First-principles data

When orthorhombic Sr2Ta2O7(010) deposited on tetragonal InGaP2(100) [zincblende (110)] is calculated with r²SCAN+rVV10 with HSE06 band edges, the valence offset (film less substrate) is -3.37 eV and the conduction offset (film less substrate) is -0.795 eV.
When P3121 Te(10-10) on P63/mmc MoTe2(0001), fit 2 is calculated with r²SCAN+rVV10 with HSE06 band edges, the valence offset (film less substrate) is 0.534 eV and the conduction offset (film less substrate) is -0.263 eV.
When Ia-3 Mg3P2(110) on Pm-3m BaSnO3(110) is calculated with r²SCAN+rVV10 with HSE06 band edges, the valence offset (film less substrate) is 2.71 eV and the conduction offset (film less substrate) is 2.36 eV.
When orthorhombic SrCO3(101) deposited on orthorhombic GeAsSe(001) is calculated with r²SCAN+rVV10 with HSE06 band edges, the valence offset (film less substrate) is -0.928 eV and the conduction offset (film less substrate) is 3.20 eV.
We ran r²SCAN+rVV10 with HSE06 band edges on rhombohedral Sb2Te3(0001) deposited on fluorite ThO2(111) and found that its valence offset (film less substrate) is 2.07 eV and its conduction offset (film less substrate) is -3.75 eV.
We ran r²SCAN+rVV10 with HSE06 band edges on R-3m Sb2Te3(0001) on P-3m1 MgAl2C2(0001) and found that its valence offset (film less substrate) is 0.0401 eV and its conduction offset (film less substrate) is -2.27 eV.
We ran r²SCAN+rVV10 with HSE06 band edges on β-Zr2N2S(0001) deposited on SiO2(101) [P41212] and found that its valence offset (film less substrate) is 3.01 eV and its conduction offset (film less substrate) is -3.11 eV.
When R-3m RbTbSe2(0001) on P63/mmc MoS2(0001) is calculated with r²SCAN+rVV10 with HSE06 band edges (remark: 4f levels left out), the valence offset (film less substrate) is 1.13 eV and the conduction offset (film less substrate) is 2.22 eV.
We ran r²SCAN+rVV10 with HSE06 band edges on rhombohedral BaGeF6(01-12) deposited on tetragonal BaTiO3(110) and found that its valence offset (film less substrate) is -3.87 eV and its conduction offset (film less substrate) is 1.40 eV.
We ran r²SCAN+rVV10 with HSE06 band edges on trigonal ZrSe2(0001) deposited on tetragonal MgF2(100), fit 2 and found that its valence offset (film less substrate) is 5.68 eV and its conduction offset (film less substrate) is -3.11 eV.
We ran r²SCAN+rVV10 with HSE06 band edges on orthorhombic MoO3(100) deposited on rhombohedral RbSmS2(11-20) (remark: 4f levels left out) and found that its valence offset (film less substrate) is -2.80 eV and its conduction offset (film less substrate) is -2.69 eV.
We ran r²SCAN+rVV10 with HSE06 band edges on Ruddlesden-Popper Ba2ZrS4(001) deposited on cubic Si(110), fit 2 and found that its valence offset (film less substrate) is -1.54 eV and its conduction offset (film less substrate) is -1.29 eV.
When tetragonal GeO2(100) deposited on β-Mg2V2O7(001) is calculated with r²SCAN+rVV10 with HSE06 band edges, the valence offset (film less substrate) is 0.0622 eV and the conduction offset (film less substrate) is -0.410 eV.
We ran r²SCAN+rVV10 with HSE06 band edges on rhombohedral MgPSe3(0001) deposited on hexagonal InGaO3(0001) and found that its valence offset (film less substrate) is 1.07 eV and its conduction offset (film less substrate) is 0.779 eV.
We ran r²SCAN+rVV10 with HSE06 band edges on cubic Cs2SnCl6(110) deposited on cuprite Cu2O(110) and found that its valence offset (film less substrate) is -2.04 eV and its conduction offset (film less substrate) is -0.0720 eV.
We ran r²SCAN+rVV10 with HSE06 band edges on cubic SnTe(100) deposited on tetragonal BaZrN2(001) and found that its valence offset (film less substrate) is 0.387 eV and its conduction offset (film less substrate) is -1.34 eV.